Task: estimate the PET-MAD result for Pb2 Pd3 S2 [Imma] (temperature: 800).
Answer: mean CLTE, 300 K to 800 K (MD, universal potential) 17.7 ×10⁻⁶ K⁻¹ and thermal expansion anisotropy (max − min over the cell axes) from 300 K to 800 K in MD with a universal interatomic potential 30.8 ×10⁻⁶ K⁻¹

Q: What does PET-MAD give for F6 Ga1 Li1 Sn1 [Pc] (temperature: 800)?
A: The mean CLTE, 300 K to 800 K (MD, universal potential) is 35.5 ×10⁻⁶ K⁻¹ and the thermal expansion anisotropy (max − min over the cell axes) from 300 K to 800 K in MD with a universal interatomic potential is 11.5 ×10⁻⁶ K⁻¹.

Task: estimate the PET-MAD result for Ag1 Hf2 O6 Sc1 [P2/m] (temperature: 800).
Answer: mean CLTE, 300 K to 800 K (MD, universal potential) 5.7 ×10⁻⁶ K⁻¹ and thermal expansion anisotropy (max − min over the cell axes) from 300 K to 800 K in MD with a universal interatomic potential 4.4 ×10⁻⁶ K⁻¹

Task: estimate the PET-MAD result for LiRhZr2S6 [R-3] (temperature: 800).
Answer: mean CLTE, 300 K to 800 K (MD, universal potential) 24.7 ×10⁻⁶ K⁻¹